Computed values

ωB97M-V//ωB97X-D3(BJ) run on the gas-phase dissociation SnMe3I⁺ → SnMe2I + CH3⁺ (remark: not checked against measurements) finished: ΔE_diss(0 K) = 4.07 eV
transition-state theory on optB88-vdW//r2SCAN+rVV10 (no better than guessing on published processes) run on bare W(110) vs. amorphous Si3N4, NH2 and NH densities 4.3 and 4.3 nm⁻², initial uptake of Mo(CO)6 after the inhibitor benzotriazole (100 Pa; a layer with a one-molecule gap in each cell wherever it stays), precursor partial pressure 10 Pa (remark: r2SCAN+rVV10 missed its lab check on sticking probabilities; first steps on ideal surfaces, not a film's selectivity; one patch of a glass that a learned potential made; the slab has a lower form; this approach missed its lab check on selectivity; uptake on Si3N4 may be too high; uptake on W(110) may be too high) finished: log10 of the relative uptake rate on W(110) versus Si3N4 at 150 °C = 9.9, log10 of the relative uptake rate on W(110) versus Si3N4 at 250 °C = 8.8, log10 of the relative uptake rate on W(110) versus Si3N4 at 350 °C = 7.9
LAK on r2SCAN geometries run on amorphous oxide with a metal composition of In:Ga:Zn = 5:1:6, O vacancy holding one H (charge 0; as H on metal; the missing O was bonded to 2 In and 2 Zn; nearest metals In at 1.8 Å, In at 2.0 Å, In at 2.5 Å, Zn at 2.5 Å and Zn at 2.8 Å) (remark: not checked against measurements; a learned potential made the glass; it may ionize in a larger cell; this form is never the stable one in HSE06) finished: overall ESR hyperfine broadening from In, Ga and H nuclei (standard deviation σ) = 280.6 mT, square root of the second central moment of the full EPR spectrum due to In, Ga and H hyperfine interactions without the nucleus contributing most = 76.2 mT, normalized participation ratio of the spin density (~160-atom cell) = 0.067
HSE06 ΔSCF on r2SCAN+rVV10 geometries run on NH2/NH-terminated a-Si3N4 (4.3 NH2 nm⁻², 4.3 NH nm⁻²), F atom (bonded to Si of the surface) of reacted hexafluorobutadiene (split into C4F5 (on N) and F (on Si)), adsorption density 0.86 nm⁻² (remark: its lab check passed, but had no case like this; one small patch, and a learned potential made the glass; the surface is metastable, as it has a lower form; other products may be lower) finished: F 1s binding energy (referenced to the vacuum level of the adsorbate-free surface, calibrated to one measured line) = 689.61 eV